- BiSeI [P63mc]: rVV10 second-order elastic constant C13 14.70 GPa, second-order elastic constant C33 31.14 GPa, second-order elastic constant C44 9.97 GPa, Hill-averaged Poisson ratio 0.292
- Sc2InAlN4 [P3m1]: LDA+SOC second-order elastic constant C13 134.0 GPa, second-order elastic constant C33 175.8 GPa, second-order elastic constant C44 61.74 GPa, Hill-averaged Poisson ratio 0.351, polycrystalline longitudinal sound velocity 7.147 km/s, shear sound speed (polycrystalline) 3.424 km/s
- SrCaOTe [P63mc]: HISS second-order elastic constant C13 32.20 GPa, second-order elastic constant C33 79.34 GPa, second-order elastic constant C44 25.26 GPa, Hill-averaged Poisson ratio 0.306, polycrystalline longitudinal sound velocity 4.147 km/s, shear sound speed (polycrystalline) 2.191 km/s
- GaCs2F5 [P4/mmm, no. 123]: hybrid DFT (HSE06) second-order elastic constant C13 14.99 GPa, second-order elastic constant C33 73.45 GPa, second-order elastic constant C44 12.31 GPa, Hill-averaged Poisson ratio 0.268, polycrystalline longitudinal sound velocity 3.160 km/s, shear sound speed (polycrystalline) 1.780 km/s
- KBrCl2 [R-3m]: vdW-DF2 second-order elastic constant C13 9.50 GPa, second-order elastic constant C33 39.11 GPa, second-order elastic constant C44 5.91 GPa, Hill-averaged Poisson ratio 0.405, polycrystalline longitudinal sound velocity 2.820 km/s, shear sound speed (polycrystalline) 1.126 km/s
- InZnAgZr [P4mm, no. 99]: hybrid DFT (HSE06) second-order elastic constant C13 76.94 GPa, second-order elastic constant C33 120.3 GPa, second-order elastic constant C44 60.35 GPa, Hill-averaged Poisson ratio 0.305, polycrystalline longitudinal sound velocity 4.243 km/s, shear sound speed (polycrystalline) 2.245 km/s
- ordered Mg0.5Cd0.5Pt [I4/mmm, no. 139]: hybrid DFT (HSE06) second-order elastic constant C13 124.6 GPa, second-order elastic constant C33 191.0 GPa, second-order elastic constant C44 80.81 GPa, Hill-averaged Poisson ratio 0.316, polycrystalline longitudinal sound velocity 4.101 km/s, shear sound speed (polycrystalline) 2.128 km/s
- AuWHf2 [P4/mmm, no. 123]: vdW-DF3-opt2 second-order elastic constant C13 133.5 GPa, second-order elastic constant C33 202.0 GPa, second-order elastic constant C44 69.59 GPa, Hill-averaged Poisson ratio 0.347, polycrystalline longitudinal sound velocity 3.840 km/s, shear sound speed (polycrystalline) 1.858 km/s